monoclinic Nb₃Ni₅Sb₅ [C2, monoclinic], neutral Ni-on-Sb antisite (NiSb) (site 2 of 3), 26-atom simulation cell, with respect to the elemental phases by LDA (remark: doubtful: it includes the strain energy of another functional's geometry) → formation energy 4.0 eV
orthorhombic PtAu₃ [Pmm2, orthorhombic], neutral Au-site vacancy (VAu) (site 3 of 3), supercell size: 32 atoms, chemical potential limit: Pt-rich by HSE06 (remark: doubtful: it includes the strain energy of another functional's geometry) → formation energy 0.9 eV